Computed values

Compound  Space group  Case  Theory  Remark  Result
gaseous RuOF2  -  name: difluorooxoruthenium  r2SCAN-D4//ωB97X-D3(BJ)  not checked against measurements  IP_vert 10.31 eV; vertical electron affinity EA_v 1.97 eV; adiabatic electron affinity (AEA) 2.44 eV; first VDE of the corresponding monoanion 2.54 eV
gaseous SiCl3I  -  name: trichloroiodosilane  ωB97X-D3(BJ)  -  stockholder (Hirshfeld) charge on Si 0.29 e; Hirshfeld atomic charge of each Cl -0.09 e; stockholder (Hirshfeld) charge on I -0.03 e
a-InGaZnO (In:Ga:Zn = 3:1:2)  -  O atom (bonded to 2 In and 1 Ga; 3.18 Å from the defect) at interstitial H (charge +1; as a hydroxyl; nearest metals Zn at 2.5 Å, In at 2.7 Å, Ga at 2.8 Å, Ga at 3.0 Å and In at 3.1 Å)  HSE06 on r2SCAN geometries  such values missed their lab check; a learned potential made the glass; the structure isn't a minimum in HSE06  ¹⁷O C_Q 6.14 MHz
Ga + As system (two neutral atoms in free space)  -  Φ = V/V_C, with V_C the bare-nucleus Coulomb repulsion, lowest electronic state found  scalar-relativistic r2SCAN  not checked against measurements  Coulomb screening function at an internuclear distance of 2 Å -0.000171; Coulomb screening function at an internuclear distance of 2.2 Å -0.000288
an interstitial O2 molecule in amorphous InGaZnO4 of low density (5.24 g/cm³)  -  at a site beside a void where it rests at charge 0 as a triplet O2 molecule, with O bonded to no metal, and O bonded to no metal  r²SCAN  a learned potential made the glass; not checked against measurements, and a related check on crystals missed; one site in one model  effective two-electron correlation energy (U_eff) 0.10 eV
GaAs  F-43m, No. 216  one-dimensional strain normal to (111), laterally clamped  r²SCAN  past the first instability in r2SCAN  true stress at 15% elongation 12.8 GPa; true stress at 16.5% elongation 12.6 GPa; true stress at 18% elongation 12.1 GPa
vapor-phase conversion of Co(CH₂CHCH₂)(CO)₃ and Si₂H₆ into CoH(CO)₃ and CH₂CHCH₂SiH₂SiH₃ by exchange of ligands  -  -  ωB97X-D3(BJ)  -  r(Co–H) for the bond formed in the first product 1.50 Å; first-product Mayer bond order for the newly created Co–H bond 0.70; Hirshfeld charge of Co in the first product -0.07 e; r(Si–C) for the bond formed in the second product 1.89 Å; Mayer bond order (MBO) of the newly formed Si–C bond in the second product 1.04; Hirshfeld atomic charge of silicon at the reaction centre in the second product 0.23 e
bixbyite In₂O₃  -  Si on the In site (Si_In), minimum-energy configuration at every charge state  HSE06  not checked against measurements  min eig(P_ij), elastic dipole tensor, q = +1, E_F − E_VBM = 0 (positive for expansion) -18.5 eV; middle eigenvalue of the elastic dipole tensor, charge state +1, E_F at the valence band maximum (positive for lattice expansion) -18.5 eV; P_1 in the +1 charge state for E_F = E_v (elastic dipole principal values ordered P_1 ≥ P_2 ≥ P_3, positive for dilatation of the crystal) -13.4 eV
the gas-phase ion-pair formation e⁻ + BH2(AsH3) → BH2⁻ + AsH3⁺ + e⁻  -  -  B2GP-PLYP-D3(BJ)//ωB97X-D3(BJ)  not checked against measurements; a ground state's spin is unsure; the neutral has a lower form  thermodynamic threshold (T = 0 K) 10.52 eV
α-AlF₃(11-20) surface  -  reaction Al(py)* + 3 F* → Al vacancy + AlF3(py)(g) (py = pyridine) at a top Al atom (originally bonded to 5 F), 1.39 nm² surface cell  ωB97M-V//r2SCAN+rVV10  not checked against measurements  E_des of the etch product 4.18 eV
interstitial Ru in amorphous HfO₂  -  q = +2, cell-to-cell mean  r²SCAN  a learned potential made the glass; a saddle is unconfirmed  Bader net charge q_B of Ru at the top of the migration barrier 0.95 e; total magnetic moment at the transition state of migration 0 μB; nearest-neighbor distance of Ru at the transition state of migration 1.92 Å; network deformation energy of the glass in the activated state of the diffusion hop 4.66 eV
amorphous Si₃N₄ with 4.3×10¹⁴ cm⁻² NH₂ and 4.3×10¹⁴ cm⁻² NH  -  Hf(NO3)4 adsorbed on a full inhibitor layer of acetylacetone (enol) (bound by Hacac + NH2* → C5H7O2* + NH3; 3.4 per nm²), less one molecule per cell,, 1.16 nm² surface unit cell, gas-phase pressure of 10 Pa  transition-state theory on r2SCAN+rVV10  not checked against measurements; one patch of a glass that a learned potential made; the slab has a lower form; with estimated vibrations  log10 θ_mol,eq (fractional, non-reactive) at 250 °C -0.7
clean Ru(0001) compared with amorphous SiO₂ with an OH density of 4.1 nm⁻²  -  initial uptake of RuO4 after the inhibitor CF3COOH (100 Pa; a layer with a one-molecule gap in each cell wherever it stays), partial pressure of the precursor: 10 Pa  transition-state theory on r2SCAN+rVV10 (no better than guessing on published processes)  this method missed its lab check on sticking probabilities; first steps on ideal surfaces, not a film's selectivity; one patch of a glass that a learned potential made; the limits are for a further step that takes 1 s or no time; the slab has a lower form; this approach missed its lab check on selectivity  lower bound on the uptake rate on Ru(0001) relative to that on SiO₂ at 150 °C, as log10 2.0; maximum log10 ratio of uptake rates, Ru(0001) over SiO₂, at 150 °C (upper bound) 14.1
bilayer of a-Al₂O₃ on top of a-InGaZnO₄  -  O atom (bonded to 1 C at 1.39 Å, 1 Al at 1.99 Å and 1 Ga at 2.18 Å; bonded to the added C; 0.2 Å into the amorphous InGaZnO4 from the interface) at C on O's site with added H (charge +3; 0.3 Å into the amorphous InGaZnO4 from the interface) in a stack  HSE06 ΔSCF  atoms' shifts narrowly missed their lab check; one small model of the interface; includes a wider rearrangement of the stack; atoms move off their sites; a lower structure may be missing  ΔBE(O 1s) vs. the interior mean of defect-free amorphous InGaZnO₄ 1.40 eV
fluorinated β-Ga2O3(010), with 11.6 F per nm²  -  vacancy left by removing a top Ga atom (originally bonded to 3 F and 2 O) and 3 F, 1.37 nm² cell  ωB97M-V//r2SCAN+rVV10  not checked against measurements; the surface is metastable, as it has a lower form  change in energy once the other metal atoms can change sites -1.12 eV
a-SiCN:H with 39 at.% H (modeled as Si₃₆N₂₂C₂₈H₅₄)  -  one triplet O2 molecule  r2SCAN on r2SCAN+rVV10 geometries  not checked against measurements; the glass is a bond-switching model; the search can miss sites where the gas takes an electron or reacts  binding energy at the deepest site in the host (free gas as zero, negative if bound, median across 5 cells) -0.08 eV
Ni(CO)₄* dissociation into Ni(CO)₃* and CO* on the Al/Ni-terminated NiAl(110) surface  -  -  RPBE//rev-vdW-DF2  -  E_TS − E(gas-phase reactant) 0.91 eV
gas-phase oxidative addition Ir(C2H4)Cp + CH3CH2I → Ir(C2H4)(C2H5)CpI  -  -  ωB97X-D3(BJ)  -  C···I distance for the cleaved bond in the product 3.20 Å; Mayer's bond order for the ruptured carbon-iodine bond in the reaction product 0.02; length of the newly formed Ir–C bond in the product 2.13 Å; Mayer bond order of the new Ir-C bond in the product 0.86; length of the newly formed Ir–I bond in the product 2.62 Å; Mayer bond order of the new Ir-I bond in the product 0.84
monoclinic HfO₂  -  N–N complex (N_O–N_O), charge +3, spin 1/2, on the O site with 3 Hf at a mean 2.08 Å and the O site with 3 Hf at a mean 2.08 Å, about C1 symmetry, nucleus: O with 4 Hf at 2.14 to 2.26 Å, 2.98 Å from the atom with the most spin  HSE06  -  smallest-magnitude principal value of the ¹⁷O hyperfine tensor -0.67 MHz; ¹⁷O A-tensor eigenvalue of intermediate magnitude -0.70 MHz; ¹⁷O A-tensor eigenvalue of largest magnitude -7.09 MHz; core contribution to the ¹⁷O Fermi contact term 1.59 MHz
O-atom transfer Ru(C₆H₆)(g) + N₂O(g) → RuO(C₆H₆)(g) + N₂(g)  -  -  ωB97X-D3(BJ) (ωB97X-V for some structures)  -  reaction entropy ΔS_r (298 K, 1 bar) 4.0 J/(mol K); ZPE contribution to the enthalpy of reaction -2.0 kJ/mol
gas-phase ion-pair dissociation e⁻ + IrO₂Cl₂ → IrO₂Cl⁺ + Cl⁻ + e⁻  -  -  ωB97M-V//ωB97X-D3(BJ)  not checked against measurements  thermodynamic threshold (T = 0 K) 8.25 eV
TaSi₂  P6₂22, No. 180  Li diffusion by exchange with a vacancy, substitutional on the Si site, paired with V_Si  r²SCAN  this method missed its lab check; a lower, disordered structure isn't counted  extrinsic diffusion activation energy (fixed vacancy concentration) 0.82 eV
initially bare Mo(110), after adsorbing 7.2 H per nm²  -  reaction H(g) → H(surface), 0.84 nm² cell  rev-vdW-DF2//r2SCAN+rVV10  r2SCAN+rVV10 missed its lab check  mean reaction energy between zero coverage and this coverage -3.16 eV
H/Ge(110) surface, H-covered everywhere but the reaction site  -  reaction SiH2Cl* → SiH* + HCl(g) (elimination from an adsorbed fragment; the group's Cl leaves with one of its own H atoms) at two bonded surface atoms (Ge-SiH2Cl and Ge-H), 1.36 nm² surface cell  ωB97M-V//r2SCAN+rVV10  not checked against measurements  reaction energy ΔE_r to the isolated products 3.05 eV; reaction energy with products still adsorbed 2.84 eV; energy needed to release the adsorbed product into the gas phase 0.21 eV
zinc-blende AlAs  F-43m  Ti on Al's site  DD-RSH-CAM  this method missed its lab check  most positive stable charge 1 e; lowest stable charge state -1 e
cubic Y₂O₃  Ia-3, No. 206  N on the O site (N_O), charge +3, spin 1, about C1 symmetry, nucleus: O with 1 N at 1.26 Å and 3 Y at 2.38 to 2.65 Å, 1.26 Å from the atom with the most spin  HSE06  this charge is never the stable one  atomic p spin population ρ_p (PAW sphere) 0.415 electrons
cadmium-doped ZnO, rocksalt phase, doping level 16.7% of cation sites  -  relaxed lattice parameters and positions (zero stress), one Zn₄₀Cd₈O₄₈ SQS, no configurational averaging  r²SCAN  the same calculation in HSE06 missed its lab check  calculated bandgap (counting any defect levels) 1.02 eV
Si(100)-(2×1), with one H on each dimer atom, after replacing 5.1 H per nm² by Cl  -  removal of one surface atom as SiCl(g), 1.18 nm² cell  rev-vdW-DF2//r2SCAN+rVV10  not checked against measurements; an upper bound  energy required for removal at the least strongly held site found, any ligands being taken from the surface 5.70 eV
breakup of the free negative ion SnF₃(NH₂)⁻ into SnF₂(NH₂)⁻ and F fragments  -  -  ωB97M-V//ωB97X-D3(BJ)  not checked against measurements  D(0 K) 3.16 eV
Cu(111) (clean surface)  -  tetrakis(ethylmethylamido)hafnium adsorbed on a full inhibitor layer of pyridine (bound by pyridine → C5H4N* + ½ H2; 4.7 per nm²), less one molecule per cell,, 1.48 nm² surface unit cell, gas-phase pressure of 10 Pa  transition-state theory on optB88-vdW//r2SCAN+rVV10  not checked against measurements; with estimated vibrations  log10 θ_mol,eq (fractional, non-reactive) at 250 °C -4.9
H₂O adsorbed on α-cristobalite SiO₂(101) with 4.9 OCH₃ per nm²  -  coverage 0.61 × 10¹⁴ cm⁻², molecular state  r2SCAN+rVV10  at best metastable, as a reacted form is lower in r2SCAN+rVV10  shortest hydrogen bond (O-H···O), adsorbate H to acceptor 1.90 Å; largest O-H bond length change, adsorbed minus free molecule 0.008 Å
Ti(CH3CH(CH3)O)2 adsorbed on Al-terminated Al3Ti(110)  -  -  rev-vdW-DF2  -  net Bader charge of the adsorbate -0.57 e; adsorption-induced work function shift Δφ for a surface area of 1.4 nm² per adsorbate -0.95 eV; highest harmonic vibrational frequency of the adsorbate 3014 cm^-1